First-principles data

Task: estimate the PBEsol + harmonic transition-state theory on rescaled r²SCAN geometries and vibrations result for C migration by the interstitial mechanism in IrSi (Pnma) (in the fastest direction, along [001]) (remark: not checked against measurements).
Answer: log10 of the diffusion coefficient in m²/s at 100 °C -25.8, log10 of the diffusion coefficient in m²/s at 400 °C -17.0, log10 of the diffusion coefficient in m²/s at 800 °C -12.9, apparent activation energy of the diffusion coefficient at 400 °C 1.47 eV and log10 D0 (D0 in m²/s, T = 400 °C) -6.0

Q: What does r²SCAN + harmonic transition-state theory give for P hopping between interstitial positions in cubic molybdenum (Mo) (Im3̄m) (remark: not checked against measurements; the barrier differs much at the rougher settings that chose the path; most of the impurity would be trapped at vacancies, so a measured diffusivity would be lower)?
A: The log10 of the diffusion coefficient in m²/s at 100 °C is -11.8, the log10 of the diffusion coefficient in m²/s at 400 °C is -9.8, the log10 of the diffusion coefficient in m²/s at 800 °C is -8.9, the apparent activation energy of the diffusion coefficient at 400 °C is 0.33 eV and the log10 D0 (D0 in m²/s, T = 400 °C) is -7.3.

Task: estimate the RPBE + harmonic transition-state theory on rescaled r²SCAN geometries and vibrations result for H hopping between interstitial positions in trigonal diniobium nitride (Nb₂N) (P3̄1m) (no tunneling, in the fastest direction, within the (001) plane) (remark: not checked against measurements; reaching this path from the most stable site may cost more).
Answer: log10 of the diffusion coefficient in m²/s at 100 °C -14.0, log10 of the diffusion coefficient in m²/s at 400 °C -10.5, log10 of the diffusion coefficient in m²/s at 800 °C -9.0, apparent activation energy of the diffusion coefficient at 400 °C 0.56 eV and log10 D0 (D0 in m²/s, T = 400 °C) -6.3

Q: What does r²SCAN + harmonic transition-state theory give for H hopping between interstitial positions in hexagonal tungsten carbide (WC) (P6̄m2) (no tunneling, in the slowest direction, within the (001) plane) (remark: not checked against measurements)?
A: The log10 of the diffusion coefficient in m²/s at 100 °C is -25.5, the log10 of the diffusion coefficient in m²/s at 400 °C is -16.7, the log10 of the diffusion coefficient in m²/s at 800 °C is -12.7, the apparent activation energy of the diffusion coefficient at 400 °C is 1.46 eV and the log10 D0 (D0 in m²/s, T = 400 °C) is -5.8.

Q: What does PBEsol + harmonic transition-state theory on rescaled r²SCAN geometries and vibrations give for C hopping between interstitial positions in hexagonal ruthenium (Ru) (P6₃/mmc) (in the slowest direction, within the (001) plane) (remark: the same calculation in r2SCAN missed its lab check on diffusivities)?
A: The log10 of the diffusion coefficient in m²/s at 100 °C is -29.1, the log10 of the diffusion coefficient in m²/s at 400 °C is -18.8, the log10 of the diffusion coefficient in m²/s at 800 °C is -14.1, the apparent activation energy of the diffusion coefficient at 400 °C is 1.70 eV and the log10 D0 (D0 in m²/s, T = 400 °C) is -6.1.

Task: estimate the r²SCAN+rVV10 + harmonic transition-state theory on rescaled r²SCAN geometries and vibrations result for N hopping between interstitial positions in orthorhombic nickel monosilicide (NiSi) (Pnma) (in the slowest direction, along [010]) (remark: not checked against measurements; one hop wasn't confirmed by a DFT saddle, so a barrier may be higher; reaching this path from the most stable site may cost more).
Answer: log10 of the diffusion coefficient in m²/s at 100 °C -21.4, log10 of the diffusion coefficient in m²/s at 400 °C -14.7, log10 of the diffusion coefficient in m²/s at 800 °C -11.5, apparent activation energy of the diffusion coefficient at 400 °C 1.13 eV and log10 D0 (D0 in m²/s, T = 400 °C) -6.2

Task: estimate the r²SCAN+rVV10 + harmonic transition-state theory on rescaled r²SCAN geometries and vibrations result for F hopping between interstitial positions in cubic purple plague (AuAl₂) (Fm3̄m) (remark: not checked against measurements; the barrier differs much at the rougher settings that chose the path; in at least one functional the barrier is too small to resolve).
Answer: log10 of the diffusion coefficient in m²/s at 100 °C -8.7, log10 of the diffusion coefficient in m²/s at 400 °C -7.9, log10 of the diffusion coefficient in m²/s at 800 °C -7.6, apparent activation energy of the diffusion coefficient at 400 °C 0.13 eV and log10 D0 (D0 in m²/s, T = 400 °C) -7.0

Task: estimate the PBEsol + harmonic transition-state theory on rescaled r²SCAN geometries and vibrations result for B hopping between interstitial positions in cubic titanium carbide (TiC) (Fm3̄m) (remark: not checked against measurements; most of the impurity would be trapped at vacancies, so a measured diffusivity would be lower).
Answer: log10 of the diffusion coefficient in m²/s at 100 °C -27.6, log10 of the diffusion coefficient in m²/s at 400 °C -18.1, log10 of the diffusion coefficient in m²/s at 800 °C -13.7, apparent activation energy of the diffusion coefficient at 400 °C 1.58 eV and log10 D0 (D0 in m²/s, T = 400 °C) -6.3